When a SnTe₃(1 0 1) slab in C2/m, no. 12 is calculated with r2SCAN+rVV10, the surface energy is 0.28 J/m2.

When the (07-72) surface of Ti6Ru6OsAl in R-3 is calculated with r²SCAN, the work function is 3.89 eV.

We ran r²SCAN on a Pd₂Cu(011̄1) slab in P3̄m1, no. 164 and found that its work function is 5.11 eV.

When a Nb₄N₅(0 0 1) slab in I4/m, no. 87 (sites: 1) is calculated with RPA, on RPBE's structures, the adsorption energy of H in the RPA is 0.12 eV.

When Ca₄La₅Ge₁₀ in Cmmm, no. 65 is calculated with r²SCAN, the bulk modulus is 61 GPa.

We ran r²SCAN on Ta₃W₁₂ReN₂₄ in P3̄1m, no. 162 (rich: N) and found that its surface energy of the lowest termination of the easiest face at the N-rich limit is 1.45 J/m² and its work function of the lowest termination of the easiest face at the N-rich limit is 6.62 eV.

We ran RPBE on a LaOs₂Si(0 1 0) slab in Cmcm, no. 63 (remark: on the La side of (010), next to La, at a higher saddle than the lowest, with the bond at 1.17 Å) and found that its transition-state energy for splitting N2 in RPBE is 0.19 eV.

When PbS in Cmcm, no. 63 is calculated with r2SCAN+rVV10, the exfoliation energy is 28.9 meV/Å² and the exfoliation energy without the dispersion term is 12.1 meV/Å².

We ran the study of a defect (r2SCAN+rVV10, against HSE06's band edges) on interstitial H in Be4TeSe3 in R3m and found that its defect's formation energy in mid-gap, under the growth that favours it is 1.70 eV.

We ran HSE06 on AgBi12Ga11O48 in Cmmm and found that its calculated band gap is 0.78 eV.

When ThNbC₂ in Pnma, no. 62 is calculated with PBEsol, the magnetic moment is 0.00 μB/atom.

When Sc4TcPt11 in I4/mmm is calculated with r²SCAN, the bulk modulus is 213 GPa.